DFT results

[LAK on r2SCAN geometries] amorphous indium gallium oxide with an atomic In:Ga ratio of 3:1, O atom (bonded to 4 In; 3.56 Å from the defect) at interstitial H (charge +1; as a hydroxyl; nearest metals In at 2.6 Å, In at 2.7 Å, In at 2.8 Å, Ga at 2.9 Å and In at 3.5 Å) (remark: such values missed their lab check; a learned potential made the glass): ¹⁷O QCC (C_Q) = 2.68 MHz
[LAK on r2SCAN geometries] amorphous InGaZnO4 (cooled at 270 K/ps), O atom (bonded to 1 In, 1 Ga and 2 Zn; 3.26 Å from the defect) at an O vacancy (charge +2; the missing O was bonded to 1 In, 1 Ga and 1 Zn; nearest metals Zn at 1.7 Å, In at 2.1 Å, Ga at 2.9 Å, Zn at 3.2 Å and Zn at 3.5 Å) (remark: such values missed their lab check; a learned potential made the glass; includes a lasting rearrangement of the glass): ¹⁷O QCC (C_Q) = 3.80 MHz